With r²SCAN+rVV10, we obtain for pentanenitrile adsorbed on methylated amorphous SiO2 as a model for SiOCH, with 2.8 Si–CH3 nm⁻² and 1.4 OH nm⁻² (1.45 nm² cell) (remark: one patch of a glass that a learned potential made; the slab may have a lower form) a shortest distance from the molecule's N to the surface's H of 1.79 Å and a net Bader charge of the adsorbed molecule of 0.03 e.